Computed values

Calculations on the B–H complex (B$_{\mathrm{C}}$–H$_{\mathrm{i}}$) in C (Fd-3m) (μ$_{tot}$(q = -1) = 1 μB, μ$_{tot}$(q = -2) = 0 μB) with HISS + one-dimensional multiphonon theory with HSE06 coupling (remark: the pair isn't bound at some charges; such values missed their lab check badly, and real capture can be far faster) yield a direct multiphonon capture cross-section at 300 K (electron capture at charge -1) of 1.9e-19 cm². Calculations on the Al–In complex (AlGe–InGe) in Ge (μ$_{tot}$(q = -1) = 1 μB, μ$_{tot}$(q = -2) = 0 μB) with HISS + one-dimensional multiphonon theory with HSE06 coupling (remark: the pair isn't bound at some charges; from an extrapolated curve; other routes probably dominate; such values missed their lab check badly, and real capture can be far faster) yield a direct multiphonon capture cross-section at 300 K (hole capture at charge -2) of 2.2e-17 cm². With HISS + one-dimensional multiphonon theory with HSE06 coupling, we obtain for the C–H complex (C$_{\mathrm{Si}}$–H$_{\mathrm{i}}$) in zincblende SiGe (atomically ordered alloy, net magnetization 1 μB/cell (q = 0), 0 μB/cell (q = -1), metastable structure at q = -1) (remark: the same atoms are lower as another defect; such values missed their lab check badly, and real capture can be far faster) a direct multiphonon capture cross-section at 300 K (electron capture at charge 0) of 4.5e-14 cm². With r²SCAN + one-dimensional multiphonon theory with HSE06 coupling, we obtain for the F–vacancy complex (FC–VC) in 4H-SiC (C_k–C_k site pair, M(q = 0) = 1 μ_B, M(q = -1) = 0 μ_B) (remark: the carrier changes its orbital on the way; one vibration describes it poorly; from an extrapolated curve; other routes probably dominate; such values missed their lab check badly, and real capture can be far faster) a direct multiphonon capture cross-section at 300 K (hole capture at charge -1) of 2.3e-16 cm². Calculations on the Hf–F complex (Hf$_{\mathrm{In}}$–F$_{\mathrm{i}}$) in InGaZnO$_4$ (P2/m) (cation-ordered structure, In site coordinated by 6 O, average distance 2.19 Å, total magnetic moment 1 μB for q = +1 and 0 μB for q = 0, metastable configuration for q = 0) with HSE06 + one-dimensional multiphonon theory (remark: other routes probably dominate; such values missed their lab check badly, and real capture can be far faster) yield a direct multiphonon capture cross-section at 300 K (electron capture at charge +1) of 3.6e-16 cm², a direct multiphonon capture cross-section at 150 K (electron capture at charge +1) of 8.7e-16 cm², a direct multiphonon capture cross-section at 450 K (electron capture at charge +1) of 2.1e-16 cm², a direct multiphonon capture coefficient at 300 K (electron capture at charge +1) of 8.4e-09 cm³/s, an activation energy of the capture cross-section near 300 K (electron capture at charge +1) of -0.04 eV and a direct multiphonon capture cross-section at 300 K (hole capture at charge 0) of 2.9e-17 cm². Calculations on the C–vacancy complex (CO–VO) in beta-Ga$_2$O$_3$ (O sites: CN = 3 to Ga, d$_{avg}$ = 1.91 Å, and CN = 4 to Ga, d$_{avg}$ = 2.01 Å, M = 0 μB (q = +2), 1 μB (q = +1), metastable at q = +2) with r²SCAN + one-dimensional multiphonon theory with HSE06 coupling (remark: one charge is never the lowest (negative U); the host also self-traps holes; the repulsion is overstated; such values missed their lab check badly, and real capture can be far faster) yield a direct multiphonon capture cross-section at 300 K (hole capture at charge +1) of 6.7e-22 cm². Calculations on N on B's site in BN (F-43m) (net spin 0 μB at charge 0 and 1 μB at charge -1) with HISS + one-dimensional multiphonon theory with HSE06 coupling (remark: a lower electronic state was found; such values missed their lab check badly, and real capture can be far faster) yield a direct multiphonon capture cross-section at 300 K (electron capture at charge 0) of 2e-18 cm². With r²SCAN + one-dimensional multiphonon theory with HSE06 coupling, we obtain for a substitutional Mo impurity at the Al site (MoAl) in alpha-Al$_2$O$_3$ (R-3c) (μ$_{tot}$(q = -1) = 2 μB, μ$_{tot}$(q = -2) = 1 μB) (remark: such values missed their lab check badly, and real capture can be far faster) a direct multiphonon capture cross-section at 300 K (electron capture at charge -1) of 1.9e-22 cm².